First-principles data

The reaction C2H5S* → C2H4 + SH* at a full inhibitor layer of ethanethiol (bound by EtSH → C2H5S* + ½ H2; 6.1 per nm²) on bare W(110) surface (supercell area of 1.48 nm²) was studied in r2SCAN+rVV10, where its r(H–S) for the bond formed, product structure equals 1.37 Å.